First-principles data

r2SCAN+rVV10//rev-vdW-DF2 gives the decomposition of chemisorbed or physisorbed AlH3 to surface-bound AlH2 and H on Al/Rh-terminated RhAl(110) (remark: this method puts whole depositions too far uphill) a reaction energy relative to isolated adsorbed species, without coadsorbate interactions of -0.10 eV. r2SCAN+rVV10 predicts that the reaction Si-N + NH3 → Si-NH2 + H-N of one molecule with one Si-N bond in hydrogenated amorphous silicon carbonitride (SiCN:H) with 21% H (modelled as Si46N32C26H28) (at one 1.81 Å bond picked as typical, with the attacked Si bonded to 3 N and 1 C, and the leaving N to 3 Si at angles of 113° and 121° to the bond, at the transition state) (remark: the glass is a bond-switching model; other bonds change too; the search may have missed a lower form) has a Si–N distance (attacked atom to leaving atom) of 2.05 Å, a Si–N_mol distance at the attacked Si of 2.53 Å, a separation of the migrating hydrogen from the molecule-derived nitrogen of 2.01 Å and a N···H distance (leaving atom to transferred atom) of 1.03 Å.